[HSE06 with spin–orbit coupling] MgSe0.625Te0.375/GaSb on GaSb(110): band offset VBM(MgSe0.625Te0.375) − VBM(GaSb) = -1.87 eV, theoretical band gap of MgSe0.625Te0.375 = 2.84 eV, theoretical band gap of GaSb = 0.593 eV
[HSE06 with spin–orbit coupling] interface of Si0.125Ge0.875 with In0.5Al0.3125Ga0.1875P, strained to Ge (110): band offset VBM(Si0.125Ge0.875) − VBM(In0.5Al0.3125Ga0.1875P) = 1.10 eV, theoretical band gap of Si0.125Ge0.875 = 0.767 eV, theoretical band gap of In0.5Al0.3125Ga0.1875P = 2.17 eV
[a dielectric-dependent hybrid with spin–orbit coupling] interface of LaGa0.75Sc0.25O3 with SrSnO3, strained to SrHf0.5Ge0.5O3 (001): band offset VBM(LaGa0.75Sc0.25O3) − VBM(SrSnO3) = 0.728 eV, theoretical band gap of LaGa0.75Sc0.25O3 = 6.44 eV, theoretical band gap of SrSnO3 = 4.58 eV
[a dielectric-dependent hybrid with spin–orbit coupling] interface of KTaO3 with BaSn0.75Ti0.25O3, strained to KNbO3 (001): band offset VBM(KTaO3) − VBM(BaSn0.75Ti0.25O3) = 0.354 eV, theoretical band gap of KTaO3 = 3.76 eV, theoretical band gap of BaSn0.75Ti0.25O3 = 4.71 eV
[HSE06 with spin–orbit coupling] interface of Al0.75Ga0.25N with GaN, strained to GaN (0001) (remark: this method failed a lab check: barrier for holes): band offset VBM(Al0.75Ga0.25N) − VBM(GaN) = -0.415 eV
[a dielectric-dependent hybrid with spin–orbit coupling] interface of β-Al0.75Ga1.25O3 with β-Al0.5Ga1.5O3, strained to β-Ga2O3 (−201) (remark: this method failed a lab check: barrier for holes): band offset VBM(β-Al0.75Ga1.25O3) − VBM(β-Al0.5Ga1.5O3) = -0.0866 eV
[a dielectric-dependent hybrid with spin–orbit coupling] β-Al0.25In0.5Ga1.25O3/β-In0.5Ga1.5O3 on β-Al0.25In0.5Ga1.25O3(001) (remark: this method failed a lab check: barrier for holes): band offset VBM(β-Al0.25In0.5Ga1.25O3) − VBM(β-In0.5Ga1.5O3) = 0.0732 eV
[a dielectric-dependent hybrid with spin–orbit coupling] interface of Ba0.5Sr0.5HfO3 with La0.5Bi0.5In0.5Y0.5O3, strained to La0.5Bi0.5In0.5Y0.5O3 (001): band offset VBM(Ba0.5Sr0.5HfO3) − VBM(La0.5Bi0.5In0.5Y0.5O3) = -0.950 eV, theoretical band gap of Ba0.5Sr0.5HfO3 = 5.97 eV, theoretical band gap of La0.5Bi0.5In0.5Y0.5O3 = 4.21 eV
[a dielectric-dependent hybrid with spin–orbit coupling] interface of La0.5Bi0.5Al0.75Sc0.25O3 with LaAl0.75Sc0.25O3, strained to La0.5Bi0.5Al0.75Sc0.25O3 (001): band offset VBM(La0.5Bi0.5Al0.75Sc0.25O3) − VBM(LaAl0.75Sc0.25O3) = 0.392 eV, theoretical band gap of La0.5Bi0.5Al0.75Sc0.25O3 = 3.94 eV, theoretical band gap of LaAl0.75Sc0.25O3 = 5.89 eV
[HSE06 with spin–orbit coupling] interface of Mg0.25Zn0.75O with ZnO, strained to Mg0.25Zn0.75O (0001) (remark: this method failed a lab check: barrier for holes): band offset VBM(Mg0.25Zn0.75O) − VBM(ZnO) = -0.203 eV
[a dielectric-dependent hybrid with spin–orbit coupling] interface of SrHf0.75Ti0.25O3 with Ba0.5Sr0.5ZrO3, strained to Ba0.5Sr0.5Zr0.75Sn0.25O3 (001): band offset VBM(SrHf0.75Ti0.25O3) − VBM(Ba0.5Sr0.5ZrO3) = 0.186 eV, theoretical band gap of SrHf0.75Ti0.25O3 = 4.72 eV, theoretical band gap of Ba0.5Sr0.5ZrO3 = 5.49 eV
[HSE06 with spin–orbit coupling] interface of In0.0625Al0.9375N with Al0.0625Ga0.9375N, strained to Al0.0625Ga0.9375N (0001) (remark: this method failed a lab check: barrier for holes): band offset VBM(In0.0625Al0.9375N) − VBM(Al0.0625Ga0.9375N) = -0.496 eV
[HSE06 with spin–orbit coupling] interface of Ge with Si0.59375Ge0.28125Sn0.125, strained to Si0.125Ge0.875 (001): band offset VBM(Ge) − VBM(Si0.59375Ge0.28125Sn0.125) = 0.328 eV, theoretical band gap of Ge = 0.707 eV, theoretical band gap of Si0.59375Ge0.28125Sn0.125 = 0.807 eV
[HSE06 with spin–orbit coupling] interface of In0.6875Al0.3125As with CdS0.375Se0.625, strained to InP (110): band offset VBM(In0.6875Al0.3125As) − VBM(CdS0.375Se0.625) = 0.863 eV, theoretical band gap of In0.6875Al0.3125As = 1.02 eV, theoretical band gap of CdS0.375Se0.625 = 1.56 eV
[HSE06 with spin–orbit coupling] interface of GaN with Al0.125Ga0.875N, strained to GaN (0001) (remark: this method failed a lab check: barrier for holes): band offset VBM(GaN) − VBM(Al0.125Ga0.875N) = 0.0888 eV
[HSE06 with spin–orbit coupling] interface of ZnTe with In0.125Al0.875As0.125P0.0625Sb0.8125, strained to GaAs0.125Sb0.875 (110): band offset VBM(ZnTe) − VBM(In0.125Al0.875As0.125P0.0625Sb0.8125) = -0.410 eV, theoretical band gap of ZnTe = 2.01 eV, theoretical band gap of In0.125Al0.875As0.125P0.0625Sb0.8125 = 1.35 eV
[a dielectric-dependent hybrid with spin–orbit coupling] interface of PbSnO3 with SrHf0.75Sn0.25O3, strained to Ba0.5Pb0.5SnO3 (001): band offset VBM(PbSnO3) − VBM(SrHf0.75Sn0.25O3) = 1.04 eV, theoretical band gap of PbSnO3 = 3.04 eV, theoretical band gap of SrHf0.75Sn0.25O3 = 6.57 eV
[a dielectric-dependent hybrid with spin–orbit coupling] BaHf0.5Ti0.5O3/BaHf0.5Sn0.5O3 on Ba0.5Pb0.5Hf0.5Ti0.5O3(001): band offset VBM(BaHf0.5Ti0.5O3) − VBM(BaHf0.5Sn0.5O3) = 0.495 eV, theoretical band gap of BaHf0.5Ti0.5O3 = 4.24 eV, theoretical band gap of BaHf0.5Sn0.5O3 = 6.88 eV
[a dielectric-dependent hybrid with spin–orbit coupling] interface of β-AlIn0.25Ga0.75O3 with β-Ga2O3, strained to β-Ga2O3 (001) (remark: this method failed a lab check: barrier for holes): band offset VBM(β-AlIn0.25Ga0.75O3) − VBM(β-Ga2O3) = -0.138 eV
[HSE06 with spin–orbit coupling] interface of InP with MgS0.5Se0.1875Te0.3125, strained to InP (110): band offset VBM(InP) − VBM(MgS0.5Se0.1875Te0.3125) = 0.823 eV, theoretical band gap of InP = 1.38 eV, theoretical band gap of MgS0.5Se0.1875Te0.3125 = 3.06 eV
[a dielectric-dependent hybrid with spin–orbit coupling] interface of KTa0.75Sb0.25O3 with Sr0.5Ca0.5Sn0.25Ti0.75O3, strained to K0.5Ag0.5TaO3 (001): band offset VBM(KTa0.75Sb0.25O3) − VBM(Sr0.5Ca0.5Sn0.25Ti0.75O3) = -0.416 eV, theoretical band gap of KTa0.75Sb0.25O3 = 4.18 eV, theoretical band gap of Sr0.5Ca0.5Sn0.25Ti0.75O3 = 3.94 eV
[a dielectric-dependent hybrid with spin–orbit coupling] interface of Ba0.5Ca0.5Hf0.25Sn0.75O3 with KNbO3, strained to KTa0.5Nb0.5O3 (001): band offset VBM(Ba0.5Ca0.5Hf0.25Sn0.75O3) − VBM(KNbO3) = -0.614 eV, theoretical band gap of Ba0.5Ca0.5Hf0.25Sn0.75O3 = 5.25 eV, theoretical band gap of KNbO3 = 2.90 eV
[HSE06 with spin–orbit coupling] interface of In0.9375Ga0.0625As0.9375Sb0.0625 with In0.625Al0.0625Ga0.3125As0.75Sb0.25, strained to InAs (001): band offset VBM(In0.9375Ga0.0625As0.9375Sb0.0625) − VBM(In0.625Al0.0625Ga0.3125As0.75Sb0.25) = -0.164 eV, theoretical band gap of In0.9375Ga0.0625As0.9375Sb0.0625 = 0.202 eV
[a dielectric-dependent hybrid with spin–orbit coupling] interface of PbZr0.25Ti0.75O3 with SrHf0.75Ti0.25O3, strained to SrHf0.75Ti0.25O3 (001): band offset VBM(PbZr0.25Ti0.75O3) − VBM(SrHf0.75Ti0.25O3) = 1.24 eV, theoretical band gap of PbZr0.25Ti0.75O3 = 2.48 eV, theoretical band gap of SrHf0.75Ti0.25O3 = 4.86 eV
[HSE06 with spin–orbit coupling] Zn0.1875Cd0.8125S0.0625Se0.9375/AlAs0.5Sb0.5 on InP(110): band offset VBM(Zn0.1875Cd0.8125S0.0625Se0.9375) − VBM(AlAs0.5Sb0.5) = -0.927 eV, theoretical band gap of Zn0.1875Cd0.8125S0.0625Se0.9375 = 1.49 eV, theoretical band gap of AlAs0.5Sb0.5 = 1.52 eV
[HSE06 with spin–orbit coupling] Mg0.1875Zn0.8125O/Mg0.375Zn0.625O on GaN(0001) (remark: this method failed a lab check: barrier for holes): band offset VBM(Mg0.1875Zn0.8125O) − VBM(Mg0.375Zn0.625O) = 0.202 eV
[a dielectric-dependent hybrid with spin–orbit coupling] interface of AgNbO3 with PbSn0.5Ti0.5O3, strained to PbHf0.75Ge0.25O3 (001): band offset VBM(AgNbO3) − VBM(PbSn0.5Ti0.5O3) = 0.128 eV, theoretical band gap of AgNbO3 = 2.20 eV, theoretical band gap of PbSn0.5Ti0.5O3 = 3.16 eV
[a dielectric-dependent hybrid with spin–orbit coupling] interface of β-In0.5Ga1.5O3 with β-Al0.75In0.5Ga0.75O3, strained to β-In0.25Ga1.75O3 (010) (remark: this method failed a lab check: barrier for holes): band offset VBM(β-In0.5Ga1.5O3) − VBM(β-Al0.75In0.5Ga0.75O3) = 0.0192 eV
[a dielectric-dependent hybrid with spin–orbit coupling] β-In0.25Ga1.75O3/β-Al0.75In0.5Ga0.75O3 on β-Al0.75In0.5Ga0.75O3(−201) (remark: this method failed a lab check: barrier for holes): band offset VBM(β-In0.25Ga1.75O3) − VBM(β-Al0.75In0.5Ga0.75O3) = -0.112 eV
[a dielectric-dependent hybrid with spin–orbit coupling] La0.5Bi0.5ScO3/SrHfO3 on NdScO3(001): band offset VBM(La0.5Bi0.5ScO3) − VBM(SrHfO3) = 1.16 eV, theoretical band gap of La0.5Bi0.5ScO3 = 3.83 eV, theoretical band gap of SrHfO3 = 6.32 eV
[HSE06 with spin–orbit coupling] interface of Al0.375Ga0.625N with Al0.25Ga0.75N, strained to GaN (0001) (remark: this method failed a lab check: barrier for holes): band offset VBM(Al0.375Ga0.625N) − VBM(Al0.25Ga0.75N) = -0.0562 eV
[HSE06 with spin–orbit coupling] interface of Zn0.8125Mg0.1875Se with Ge, strained to Ge (110): band offset VBM(Zn0.8125Mg0.1875Se) − VBM(Ge) = -1.69 eV, theoretical band gap of Zn0.8125Mg0.1875Se = 2.50 eV, theoretical band gap of Ge = 0.716 eV